First-principles data

Compound	System	Functional	Remark	Binding energy to the wall (positive if they attract) [eV]	Size of its energy difference between the two domains [eV]
substitutional W on the Nb site at the 180° (11-20) domain wall of LiNbO₃ (R3c)	the Y wall, charge +1, defect at (0.5, 0.5, 0.5) of the non-polar parent's rhombohedral cell, one defect per 82 Å² of wall	r2SCAN on r2SCAN+rVV10 geometries	not checked against measurements; uncorrected for its images' field, which can attract the wall	0.036	0.001
Hf on the Al site at the 180° domain boundary on the (10-10) plane in wurtzite AlN	the zigzag inversion boundary IDB*, at +2% biaxial strain across the polar axis, charge +1, one defect per 93 Å² of wall	PBEsol on r2SCAN+rVV10 geometries	not checked against measurements; uncorrected for its images' field, which can attract the wall	0.074	0.000
H substituting for O at the 180° domain wall on (010) in ferroelectric orthorhombic (Pca2_1) Hf₀.₅Zr₀.₅O₂	with the tetragonal pattern reversed and the polar layers in register, which is locally Pbca, cations ordered in planes that alternate along c, charge +1, defect at (0.25, 0.25, 0.25) of the non-polar parent's cell, 4-fold O site, one defect per 53 Å² of wall	PBEsol on r2SCAN+rVV10 geometries	not checked against measurements; uncorrected for its images' field, which can attract the wall	-0.003	0.002
Si on the Ga site at the 180° domain boundary on the (10-10) plane in wurtzite GaN	the zigzag inversion boundary IDB*, charge +1, one defect per 99 Å² of wall	r2SCAN on r2SCAN+rVV10 geometries	not checked against measurements; uncorrected for its images' field, which can attract the wall	0.183	0.000